Al3InSc2N6 (No. 6) by r²SCAN → conduction-band effective mass 0.46 m0